{"compound": "tetragonal Nb4N3", "space_group": "I4/mmm, tetragonal", "system": "Mg_Nb, most favorable crystallographically distinct site", "method": "r2SCAN", "remark": "not checked against measurements", "solution energy (against bulk Mg and bulk Nb) [eV]": 0.19}